Computed values

With r2SCAN, we obtain for tetragonal Na3VO4 (space group I-42m, No. 121) a ΔH_f of -2.3 eV per atom. As measured, Na3VO4 (phase not stated) has a formation enthalpy of -420 kcal/mol (298 K).

With r²SCAN+rVV10, we obtain for rhombohedral TlAgO2 (11-20) (space group R-3m, No. 166) a work function Φ of 5.3 eV.

Calculations on Sc3PdCu8 (space group P3m1) with r2SCAN yield a calculated density of 7.35 g/cc, a decomposition energy (negative if stable) of 22 meV atom⁻¹, an energy of cohesion of 4.24 eV per atom and a D(E_F) of 0.62 per eV per atom.

With r2SCAN, we obtain for triclinic LiPb2NiO6 (space group P1, No. 1) (remark: the magnetic order is undecided) a net magnetization of 0.1 μB/atom.

With r²SCAN+U (on a learned potential's structures, which DFT didn't relax again where its forces were small, with any size correction from that potential's own relaxations), we obtain for cubic Ca3FeAlSi3O12 (space group Ia-3, No. 206) (ion: Li, by: interstitial, directions: 1) a lowest energy barrier for long-range migration of interstitial Li of 0.534 eV.

Calculations on hexagonal Zr10In3Sn3 (space group P-62m, No. 189) with r²SCAN+rVV10, Reuss's bound at 300 K yield a B_R (300 K, r2SCAN) of 106.3 GPa.

With r2SCAN, we obtain for PbCu3S4 (space group I-42m) a bulk modulus B_0 of 75 GPa.

Calculations on rhombohedral ZnAlPSe (space group R3m, No. 160) with r²SCAN+rVV10 yield a net magnetization of 0.0 μB/atom.

With r2SCAN, we obtain for CuAu4Ga (space group Cmmm) a ΔH_f of -0.1 eV per atom.

Calculations on monoclinic Nd2W3O12 (space group C2/c, No. 15) with HSE06 yield a ΔH_f of -2.7 eV per atom. As measured, it has a formation enthalpy of -4580.6 kJ/mol.

With HSE06, we obtain for tetragonal ordered PbZr0.5Ti0.5O3 (space group I4mm, No. 107) an n-type Fermi surface complexity factor N_v*K* from HSE06 of 1.1, a HSE06 electron effective mass along the lightest direction of 0.25 m_e, a largest principal electron effective mass (HSE06) of 0.48 m_e, a minimum same-k energy spacing from the lowest conduction band to the next near the conduction band minimum in HSE06 of 0.32 eV, an assured electron complexity factor (HSE06) of 1.1 and an assured conduction-band density of states effective mass at the HSE06 level of 0.38 m_e.

With r2SCAN, we obtain for cubic ordered Ba0.5Sr0.5TaO3 (space group Fm-3m, No. 225) a bulk modulus B_0 of 198 GPa.

With r2SCAN, we obtain for trigonal HfZrO (01-12) (space group P3m1, No. 156) a γ_surf of 1.7 J/m2.

Calculations on a neutral vacancy on the oxygen sublattice (V_O) in rutile GeO2 (O-rich conditions) with HSE06 yield an E_form of 4.9 eV.

Calculations on a neutral Te vacancy in MgZn3Te4 (space group I-42m) with r²SCAN+rVV10 yield a M_tot(with vacancy) − M_tot(pristine) of 0.00 Bohr magnetons.

Calculations on cubic ordered Sr0.5Ca0.5Al2 (space group F-43m, No. 216) with r2SCAN yield a calculated density of 2.92 g/cc, a decomposition energy (negative if stable) of 18 meV atom⁻¹, an energy of cohesion of 3.35 eV per atom and a D(E_F) of 0.44 per eV per atom.

With r2SCAN, we obtain for alpha-GaGeTe an average volume per atom of 29 Å³ per atom.

With r²SCAN+rVV10, we obtain for monoclinic GdSbI6 (space group C2, No. 5) a barrier height for layer gliding of 1.26 meV/Å^2 and a sliding energy barrier (higher value if there are two interlayer gaps) of 1.26 meV/Å^2.

With HSE06, we obtain for tetragonal ZnIn2SnSb4 (space group I-42m, No. 121) a calculated minimum vertical gap between the valence and conduction bands of 0.41 eV and a calculated band gap in the presence of spin-orbit coupling of 0.15 eV.

With r²SCAN+rVV10, we obtain for orthorhombic BiAlO3 (001) (space group Pcca, No. 54) a γ_surf of 0.9 J/m2.

With r²SCAN+D4, we obtain for trigonal Bi4GeTe7 (space group P-3m1, No. 164) an average volume per atom of 34 Å³ per atom.

Calculations on orthorhombic Ti3PtC (121) (space group Imma, No. 74) with r2SCAN yield a γ_surf of 2.4 J/m2.

With PET-MAD, by classical dynamics, we obtain for orthorhombic NaPt3Si2 (space group Imm2, No. 44) (temperature: 1200) an average coefficient of linear thermal expansion between 300 K and 1200 K from MD simulations using a universal machine-learning potential of 17.9 10⁻⁶/K.

With r²SCAN, against HSE06's band edges, we obtain for the oxygen self-interstitial (O_i) in orthorhombic LaGaO3 (space group Pnma, No. 62) a donor level below the CBM of 4.85 eV, an acceptor level above the VBM of 3.04 eV and a depth ΔE of the deepest defect level from the closer of E_c and E_v of 2.38 eV.